DFT results

We ran DFT (PBEsol) on LiAg (R-3m, No. 166) and found that its density of states within about 0.4 eV of the Fermi energy is 0.280 states/eV per atom, its arithmetic mean of the Voigt and Reuss shear moduli is 12.82 GPa, its Hill Young's modulus E_H is 35.41 GPa, its c11 is 86.77 GPa, its c12 is 37.91 GPa and its c13 is 24.62 GPa. We ran DFT (PBEsol) on Nb (Im-3m) and found that its density of states within about 0.4 eV of the Fermi energy is 1.337 states/eV per atom.